Formula; Symmetry; System; Functional; Average displacement of first-nearest-neighbor atoms away from the defect site [Å]; Maximum host-atom displacement [Å]
CuO; P4_2/mmc; neutral vacancy on the O sublattice, calculated in a cell of 32 atoms; PBEsol; -0.167; 0.171